Simulation summary

* Cu₂AlGaSSe₃ in P1, No. 1: HSE mean atomic volume 21 Å³/atom
* U₃Fe₂NiAl₃ in P-62m, No. 189: GGA-PBEsol (remark: doubtful; without LO-TO splitting) highest optical phonon frequency at Γ 408 cm⁻¹
* LaY3Co2In2 in Cm, -1% biaxial strain in the (001) plane: r²SCAN longest La bond length in the first coordination shell 2.489 angstrom, strain along the (001) plane normal 0.627 %
* Mg₃Al₂O₆ in R3m, No. 160: GGA-PBEsol bulk modulus K 159 GPa
* K₄In₄As₃P in P1, No. 1: GGA-PBEsol harmonic mean of the directional hole effective masses 0.781 mₑ
* Mn₂Rh₃P in P-3m1, No. 164: r²SCAN formation energy per atom -0.5 eV per atom
* CoN in F-43m, +1% biaxial strain in the (110) plane: HSE D(E) averaged from about 0.2 eV below to about 0.2 eV above E_F 0.579 states/eV per atom, mean carrier speed at the Fermi energy 6.039 10⁵ m/s
* Sn3C2Si3 in P3m1: HSE calculated band-gap energy 0.0 eV